[rev-vdW-DF2//r²SCAN+rVV10] amorphous InGaZnO4 with 6.9 OH per nm², reaction O-H* + AlMe2(OiPr) → O-AlMe(OiPr)* + CH4 (first ligand exchange), 1.16 nm² cell (remark: not checked against measurements; one patch of a glass that a learned potential made): reaction energy from separated reactants to separated products = -3.52 eV, energy of the adsorbed products relative to the separated reactants, prior to desorption = -3.65 eV, energy change on desorption of the product molecule (adsorbed → gas) = 0.14 eV
[rev-vdW-DF2] CCHCHCHCHC on CsCl-structured RuSi(110), mixed Ru/Si termination: sum of net atomic Bader charges over the adsorbate = -2.11 e, adsorption-induced work function shift Δφ for a surface area of 0.97 nm² per adsorbate = -0.50 eV, wavenumber of the stiffest harmonic adsorbate mode = 3077 cm-1
[HSE] N on O's site in amorphous Ga2O3, at an O site originally bonded to Ga at 1.82 Å, Ga at 1.84 Å, Ga at 1.89 Å, Fermi level at the conduction band minimum, against ½N2 and ½O2 (remark: a learned potential made the glass; not checked against measurements, and a related check on crystals missed; a single hole may be bound too weakly; one site in one model): formation energy of the defect in the 0 charge state = 4.71 eV
[HSE06 ΔSCF on r²SCAN+rVV10 geometries] hydroxyl-covered monoclinic HfO2(-111) with OH densities of 2.3 nm⁻² (terminal) and 2.3 nm⁻² (bridging), I atom (bonded to Hf of the surface; accepting an H bond from O) of reacted HI (split into I (on Hf) and H (on O)), adsorbed at an areal density of 0.76/nm² (remark: not checked against measurements; other products may be lower): I 3d5/2 core-electron binding energy shift (ΔCEBE) relative to I bound to H in an isolated HI molecule = -3.91 eV
[DFT-LDA] Y-doped wurtzite Al0.83Sc0.17N with Y on 16.7% of cation sites, zero external stress, random alloy modelled by one Al32Sc8Y8N48 SQS, no domain walls (remark: the same calculation in r2SCAN+rVV10 missed its lab check): piezoelectric charge constant d33 = 23.5 pm/V, piezoelectric charge constant d31 = -9.1 pm/V, piezoelectric charge constant d15 = -4.2 pm/V, clamped-film piezoelectric coefficient d33,f along c = 11.94 pm/V
[r²SCAN+rVV10] Hf-substituted wurtzite AlN (cation-site fraction 18.8%) with compensating cation vacancies (cation-site fraction 6.25%), stress-free, single Al36Hf9N48 special quasirandom structure, collective polarization reversal through the hexagonal-BN-like intermediate: volume per cation at the transition state = 21.26 Å³, axial ratio c/a at the transition state = 1.301, calculated VBM–CBM gap (at the transition state) = 2.43 eV
[PBE0-D3(BJ)] gas-phase reaction ReO3Et → ReO3 + Et: reactant Re-C distance to the leaving group = 2.073 Å, Wiberg-Mayer bond order to the leaving group (total) = 0.83, k_rel (relaxed force constant) of the bond undergoing dissociation = 255 N/m, Q_Bader(L), L = leaving ligand, reactant geometry = -0.16 e, vertical bond dissociation energy, electronic energy only = 365 kJ/mol
[optB88-vdW//rev-vdW-DF2] reaction Al(CH2CHCH2)(N(CH3)2)* → Al(N(CH3)2)* + CH2CHCH2* on Al/Ir-terminated IrAl(110) (remark: this method puts whole depositions too far uphill): reaction energy for separately adsorbed reactants and products = -0.26 eV
[transition-state theory on rev-vdW-DF2//r²SCAN+rVV10] non-crystalline TiO2 with 4.1 surface OH groups per square nanometer, reaction O-H* + MoCp2H2 → O-MoH2(C5H5)* + CpH (MoCp2H2 = bis(cyclopentadienyl)dihydridomolybdenum), 1.46 nm² supercell, gas pressure 10 Pa (remark: this method missed its lab check on sticking probabilities; a lower path may exist; one patch of a glass that a learned potential made; with estimated vibrations): log10(net TOF / s⁻¹) at 150 °C, without competing reactions = -5.1, log10(net TOF / s⁻¹) at 250 °C, without competing reactions = -4.2, log10(net TOF / s⁻¹) at 350 °C, without competing reactions = -3.8, log10(net TOF / s⁻¹) at 450 °C, without competing reactions = -3.5
[HSE06 on r²SCAN geometries] gallium monoarsenide (F-43m), Mg on Ga's site at the As core of the Lomer edge dislocation, Burgers vector 1/2⟨110⟩, line along ⟨110⟩, glide plane (001), core structure: 5/7 ring, one defect per 16.0 Å of line (remark: the same calculation in r2SCAN missed its lab check in Si; includes the potential of a charged line, which depends on the cell; the crystal between the cell's cores is strongly sheared): dislocation binding energy for a Fermi level 0.28 eV above the valence band maximum, positive if attractive = 1.25 eV, dislocation binding energy for a Fermi level 0.69 eV above the valence band maximum, positive if attractive = 1.25 eV
[RPBE] single Mo adatom on a coherently strained Ru bilayer on a substrate of Ir(111) (remark: not checked against measurements; the added element's arrangement is assumed): Ed (hopping, easiest direction) = 0.534 eV
[CCSD(T)//ωB97X-D3(BJ)] gas-phase ion-pair formation e⁻ + SiH(OEt) → SiH⁻ + OEt⁺ (rearranged) + e⁻ (remark: not checked against measurements): thermochemical onset at 0 K = 9.75 eV
[CCSD(T)//PBE0-D3(BJ)] gas-phase reaction AlCl2(NMe2) → AlCl(NMe2) + Cl (remark: not checked against measurements): bond strength as the dissociation enthalpy at T = 298 K = 492.0 kJ/mol
[HSE] Hf2PdH2 (I4/mmm), r2SCAN structure: a-axis ρ₀λ figure of merit in the constant-mean-free-path approximation = 9.08 ×10⁻¹⁶ Ω m², product of bulk resistivity and electron mean free path for current along c, with constant mean free path = 8.37 ×10⁻¹⁶ Ω m², resistivity times electron mean free path (same λ for all states, from the directional mean of the conductivity) = 8.83 ×10⁻¹⁶ Ω m²
[optB88-vdW//rev-vdW-DF2] elementary step cyclo[C(CH2CH3)(SiI3)CHCHCHCH]* → C5H4Et* + SiI3* on the silicon-terminated CoSi2(111) surface (remark: the same calculation in rev-vdW-DF2 missed its lab check): reaction barrier measured from the adsorbed reactant = 0.93 eV, Ea,app (from the gas-phase reactant) = -0.03 eV
[r²SCAN] 4H-carborundum (P6_3mc), (N_C–H_i) defect complex, 4H polytype, charge 0, Cs symmetry, local vibrational mode: the 3rd highest of 4: fraction of the mode's kinetic energy localized on the defect's H atom = 0.94, angle between the c axis and the displacement of the defect H atom = 26 deg